Formula  Space group  Case  Theory  Lattice constant a [angstrom]  c-axis lattice parameter [angstrom]  ⟨d⟩ from the doped site to its 3 NNs [angstrom]  Change in cell volume per atom [%]
Mo4STe7  P3m1  Cl substituting for Te (site 1 of 7), 4.76% Cl  rev-vdW-DF2  3.474  27.57  2.489  -1.124